Computed values

monoclinic HfTi2Se2S4 [Cm] was studied in r2SCAN+D4, where its net moment equals 0.00 μB per atom.
triclinic LiTmCu2O4 [P-1] was studied in a learned potential, where its height above the crystal of the lowest other structure that a search finds, as a learned potential alone relaxes both equals -11 meV per atom.
Within PBEsol+DMFT at 600 K with a fixed double counting, paramagnetic, VMnGe [Pnma] (double counting: fixed, kelvin: 600) is found to have a paramagnet's gap by DMFT of 0.0 eV, a paramagnet's largest lasting local moment along one axis by DMFT of 2.3 μB and a largest instantaneous local moment along one axis by DMFT of 2.86 μB.
Within HSE, tetragonal Ba4Hf3PoO12 [P4/mbm] is found to have a computed band gap of 2.05 eV.
tetragonal Zn2GeSe4 [I-4] was studied in perturbation theory for the dielectric response (r2SCAN), where its electronic permittivity behind the polarons equals 7.29.
rhombohedral Zr2PCl2 [R-3m] was studied in r2SCAN+rVV10, where its net moment equals 0.00 μB per atom.
Within isotropic Eliashberg theory in PBEsol, B2 YTl is found to have a superconducting temperature by isotropic Eliashberg theory of 0.0 K.
Within r2SCAN+rVV10, monoclinic RbAuBr3 [C2/m] is found to have a static permittivity of 14.8.
triclinic Na3Sc(BO3)2 [P-1] was studied in r²SCAN, where its energy above competing phases equals 7 meV/atom.
Within HSE, tetragonal PbBiO2I [I4mm] is found to have an energy of formation of -1.05 eV per atom.
tetragonal CrSbO4 [I41md] was studied in r2SCAN+U, where its computed least direct gap equals 2.12 eV.
orthorhombic NbMo2NiB3 [Cmcm] was studied in r2SCAN+rVV10, from the Fermi surface, where its mean plasma frequency equals 2.30 eV.